DFT results

compound  symmetry  system  theory  remark  ²⁹Si a_iso [MHz]  ²⁹Si dipolar hyperfine coupling T (A∥ = a_iso + 2T) [MHz]
diamond cubic Si  Fd-3m  interstitial Mn, charge +2, spin 5/2, about Td symmetry, nucleus: Si with 4 Si at 2.35 Å, 4.82 Å from the atom with the most spin, mean of 4 alike  PBEsol on HSE06 geometries  the isotropic part lacks core polarization  -1.12  -0.78